Computed values

Within DFT-PBEsol, Au2GaMgZn (P3m1) (remark: without LO-TO splitting) is found to have an ω_max(Γ) of 279 cm-1. HfMo6Nb (P4/mmm) was studied in LDA (VWN), where its density of states within about 0.2 eV of the Fermi energy equals 0.612 states/eV per atom. Within DFT-r2SCAN, CHfMoN2Zr (Cmcm) (at 8 GPa) is found to have a density of states within about 0.4 eV of the Fermi energy of 0.517 states/eV per atom. Within r²SCAN+D3(BJ)-ATM, GeMgSe4Zn (I-4) (remark: doubtful: it includes the strain energy of another functional's geometry) is found to have a ΔHf of -0.8 eV atom⁻¹. Pb6S5Te (C2/m) was studied in DFT-PBEsol, where its calculated direct band gap equals 0.240 eV. AuCuPd2V6 (Amm2) (under uniaxial strain of -2% in the [001] direction) was studied in DFT-PBEsol, where its density of states within about 0.2 eV of the Fermi energy equals 0.857 states/eV per atom, its strain energy Es equals 1.210 meV/atom and its tension-positive uniaxial stress equals -1.731 GPa. Within DFT-r2SCAN, F6Na2Pd (P-3m1) is found to have a lowest Γ-point phonon frequency excluding acoustic modes (imaginary reported as negative) of -116.9 cm-1, a mean high-frequency relative permittivity of 2.528, a n∞ (orientational average) of 1.590 and a linear birefringence (e-ray index minus o-ray index) of -0.088. PbSe6Sn5 (C2/m) was studied in DFT-PBEsol, where its cell volume per atom equals 27 Å3/atom.